First-principles data

Within RPBE//rev-vdW-DF2, the reaction Si2H6* → 2 SiH3* on Ir(111) precovered with 7.8 Si per nm² (1.03 nm² cell) is found to have a reverse E_a relative to isolated adsorbed products of 2.14 eV and an apparent activation energy relative to the gas-phase reactant of 1.12 eV.
Within RPBE//rev-vdW-DF2, the elementary step NH* → H* + N* on C/Rh(111) (C precoverage 4.0 nm⁻²) (supercell area of 1.01 nm²) is found to have a reverse E_a relative to isolated adsorbed products of 0.88 eV and a transition-state energy relative to that on the clean surface, both referenced to the gas phase of 0.34 eV.
MoOF3* dissociation to MoOF2* + F* on O/Mo(110) with 10.7 O atoms/nm² (supercell area of 1.12 nm²) was studied in rev-vdW-DF2 (remark: this method missed its lab check on clean surfaces' barriers; the layer rearranges into a higher form than its reference, and a lower one may exist; an adsorbed state may be short-lived; the layer has a lower arrangement that the search missed), where its reverse E_a relative to isolated adsorbed products equals 0.98 eV.
Within r2SCAN+rVV10//rev-vdW-DF2, RuO3* dissociation to RuO2* + O* on C/Ru(0001) with 3.9 C atoms/nm² (supercell area of 1.02 nm²) (remark: the same calculation in rev-vdW-DF2 missed its lab check on clean surfaces' barriers; the layer rearranges into a higher form than its reference, and a lower one may exist; the search may have missed a lower arrangement of the layer) is found to have a reverse E_a relative to isolated adsorbed products of 0.85 eV.
the decomposition of SiH4* into SiH3* and H* over Si-terminated C54 TiSi2(111) with CH3CH(CH3)O preadsorbed at 4.4 × 10¹⁴ cm⁻² (supercell area of 1.36 nm²) was studied in RPBE//rev-vdW-DF2 (remark: the surface itself rearranges; an adsorbed state may be short-lived; the layer has a lower arrangement that the search missed; counts from the reactant's rearranged layer; the top may be too high, as its layer is in a higher form than the reactant's; the search may have missed a lower arrangement of the layer), where its reverse E_a relative to isolated adsorbed products equals 0.64 eV.
Within rev-vdW-DF2, CHC* dissociation to C2* and H* on the Co/Si-terminated CoSi(100) surface with 13.7 preadsorbed Si atoms per nm² (supercell area of 1.17 nm²) (remark: this method missed its lab check on clean surfaces' barriers; the surface itself rearranges; the layer rearranges into a higher form than its reference, and a lower one may exist) is found to have a reverse E_a relative to isolated adsorbed products of 1.32 eV.